First-principles data

NbZn₂ [Fd3̄m], at the lattice parameters of ZrZn₂ by WC => density of states within about 0.2 eV of the Fermi level 0.454 states/eV per atom
TiGePTe₂, 2D sheet by DFT (PBEsol) => lattice constant a 3.577 Å, mean distance to the nearest neighbour 2.645 Å, height between the outermost atoms 6.829 Å, shortest distance from Ge to its first shell of neighbours 2.672 Å, longest distance from Ge to its first shell of neighbours 2.811 Å
Si, 2D sheet by HSEsol (remark: doubtful) => work function 4.69 eV
CuAu-ordered InGaSb₂ by SevenNet-l3i5 (machine-learned potential) => volume 33.1 Å³/atom
WMo3S4Se4 [P3m1], +2.4% biaxial strain in the (0001) plane, other dimensions held by PBE+D3(BJ) => mean distance to the nearest neighbour 2.474 Å, shortest distance from Mo to its first shell of neighbours 2.424 Å, longest distance from Mo to its first shell of neighbours 2.539 Å
Bi₂RuFeO₆ [R3], uniaxial strain ε = +3.6% along [0001] by DFT (PBE) => net magnetic moment 0.51 μB/atom
Cu3Al [Pmmn], -2% biaxial strain in the (001) plane by DFT (PBEsol) => calculated band gap 0.00 eV
CdCuO2 [P4/mmm] by revTPSS => density of states within about 0.2 eV of the Fermi level 0.584 states/eV per atom, mean Fermi velocity 3.484 10⁵ m/s
Ru₂B₃C [Pmn2₁] by DFT (PBE) => formation energy 0.02 eV/atom
SnBeSe2 [R-3m] by MS2 => density of states within about 0.2 eV of the Fermi level 0.178 states/eV per atom, mean Fermi velocity 5.452 10⁵ m/s
2H-WTe₂ [P6₃/mmc], (0001) biaxial strain, ε = +1.5% by rev-vdW-DF2 => hole mass (harmonic mean over directions) 1.157 m_e, energy relative to the unstrained cell 5.152 meV/atom, mean in-plane stress, positive in tension 2.169 GPa
InAlAsSb [R3m], under uniaxial strain of -1.5% in the [0001] direction, other dimensions fixed by DFT (PBE) (remark: without LO-TO splitting) => highest zone-center phonon frequency 339 cm-1
Ti₃NbSi₈ [Cm] by DFT (PBEsol) => density of states within about 0.4 eV of the Fermi level 0.336 states/eV per atom
Ba₃SnHf₂O₉ [P4/mmm] by DFT (PBEsol) => hole mass (harmonic mean over directions) 1.291 m_e, shear modulus (Hill average) 102.5 GPa, Young's modulus (Hill average) 254.4 GPa, elastic constant C11 321.5 GPa, elastic constant C12 82.74 GPa
Al4AsSb3 [Cmmm], at 2 GPa by DFT (r2SCAN) => longest distance from Al to its first shell of neighbours 3.417 Å, change in volume -2.924 %
Cd4SSeTe2 [P3m1] by DFT (r2SCAN) => calculated band gap 0.49 eV